Calculated properties

## Sr2FeAlO6 (P4/mmm)
DFT-r2SCAN results
formation energy: -2.61 eV/atom

## LaIr2SnSi (#129)
DFT-PBE results
formation energy: -0.74 eV/atom

## LiBe2BO4 (Pc)
DFT-PBE results
formation energy: -2.52 eV/atom

## Li2MgGeO4 (I-4m2)
DFT-r2SCAN results
formation energy: -2.28 eV/atom